DFT results

1. tetragonal manganese copper sulfide MnCu4S5 [I-4, No. 82]: MACE-MPA-0 (machine-learned potential) bulk modulus K 71 GPa
2. BaIrO5 [P-1]: MACE-MPA-0 (machine-learned potential) bulk modulus K 37 GPa
3. monoclinic yttrium niobium oxide YNbO4 [P2/c, No. 13]: DFT-PBEsol bulk modulus K 161 GPa
4. Hf3In5 [Cmmm]: PET-OMAD-S (machine-learned potential) bulk modulus K 91 GPa